HSE06 predicts that MnGa4O8 (C2/m) has a maximum magnitude of the atomic-sphere moment μ(Mn) of 2.63 μ_B.